crystal; space group; system; method; remark; result
AgPS; Pnma, orthorhombic; hole self-trapping; DFT-r2SCAN; no self-trapped carrier was found; self-trapping energy 0.00 eV
GaPoBr; P2_1/c, monoclinic; hole self-trapping; r2SCAN+rVV10; -; "self-trapping energy 0.03 eV; energy level above the valence band maximum 1.31 eV; structural distortion energy ΔE_dist 1.28 eV"
AcCl3; P6_3/m, hexagonal; hole self-trapping; r2SCAN+rVV10; -; "self-trapping energy 0.78 eV; energy level above the valence band maximum 2.50 eV; structural distortion energy ΔE_dist 1.72 eV; activation energy for hopping 0.25 eV"
C6H7BrO3; P2_12_12_1, orthorhombic; hole self-trapping; r2SCAN+rVV10; -; "self-trapping energy 0.21 eV; energy level above the valence band maximum 0.59 eV; structural distortion energy ΔE_dist 0.38 eV; activation energy for hopping 0.06 eV"
Y(BH4)3; Fm-3c, cubic; hole self-trapping; DFT-r2SCAN; -; "self-trapping energy 0.84 eV; energy level above the valence band maximum 2.90 eV; structural distortion energy ΔE_dist 2.06 eV; activation energy for hopping 0.17 eV"
KInBr3; P-3, trigonal; self-localized electron; r2SCAN+rVV10; -; "self-trapping energy 0.42 eV; level depth from the CBM (E_CBM − E) 1.26 eV; structural distortion energy ΔE_dist 0.84 eV; activation energy for hopping 0.18 eV"
MgAl2S4; R-3m, rhombohedral; hole self-trapping; r2SCAN+rVV10; -; self-trapping energy 0.14 eV
SI2O6; C2/c, monoclinic; self-localized electron; r2SCAN+rVV10; -; "self-trapping energy 0.66 eV; level depth from the CBM (E_CBM − E) 2.37 eV; structural distortion energy ΔE_dist 1.71 eV; activation energy for hopping 0.41 eV"
Zn2SnSe4; I-4; self-trapped hole; r2SCAN+rVV10; no self-trapped carrier was found; self-trapping energy 0.00 eV
Ba2MgBiSb; Cmc2_1, orthorhombic; hole self-trapping; r2SCAN+rVV10; no self-trapped carrier was found; self-trapping energy 0.00 eV
Tl2(IO3)3; P-1, triclinic; self-localized electron; DFT-r2SCAN; -; "self-trapping energy 0.70 eV; level depth from the CBM (E_CBM − E) 1.59 eV; structural distortion energy ΔE_dist 0.89 eV"
coesite (SiO2); C2/c; self-trapped electron; DFT-r2SCAN; -; "self-trapping energy 0.13 eV; level depth from the CBM (E_CBM − E) 3.56 eV; structural distortion energy ΔE_dist 3.43 eV"
NbO2; I4_1/a, tetragonal; self-localized electron; DFT-r2SCAN; no self-trapped carrier was found; self-trapping energy 0.00 eV
InAsS3; Pnma, orthorhombic; self-localized electron; r2SCAN+rVV10; no self-trapped carrier was found; self-trapping energy 0.00 eV
K2LiAlH6; R-3m; self-trapped electron; DFT-r2SCAN; no self-trapped carrier was found; self-trapping energy 0.00 eV
Sr3Al2P4; C2/c; self-trapped hole; DFT-r2SCAN; no self-trapped carrier was found; self-trapping energy 0.00 eV
filled skutterudite CeFe4P12; -; self-localized electron; DFT-r2SCAN; no self-trapped carrier was found; self-trapping energy 0.00 eV
Sr5Ga6O14; P21/c; self-trapped hole; DFT-r2SCAN; -; "self-trapping energy 0.95 eV; energy level above the valence band maximum 2.16 eV; structural distortion energy ΔE_dist 1.21 eV; activation energy for hopping 0.36 eV"
Cd2ZnSe2S; Cmc21; self-trapped hole; r2SCAN+rVV10; no self-trapped carrier was found; self-trapping energy 0.00 eV
Bi2ZnZrO6; R3, rhombohedral; self-localized electron; DFT-r2SCAN; -; "self-trapping energy 0.66 eV; level depth from the CBM (E_CBM − E) 2.43 eV; structural distortion energy ΔE_dist 1.77 eV"
Na2Ge3P3; C2/m; self-trapped electron; DFT-r2SCAN; no self-trapped carrier was found; self-trapping energy 0.00 eV
Sr2ZnP2; Ibam, orthorhombic; self-localized electron; r2SCAN+rVV10; no self-trapped carrier was found; self-trapping energy 0.00 eV
BaAl2O(BO3)2; R32, rhombohedral; self-localized electron; DFT-r2SCAN; -; "self-trapping energy 0.16 eV; level depth from the CBM (E_CBM − E) 2.51 eV; structural distortion energy ΔE_dist 2.35 eV"
As2SeS2; P2_1/c, monoclinic; self-localized electron; r2SCAN+rVV10; no self-trapped carrier was found; self-trapping energy 0.00 eV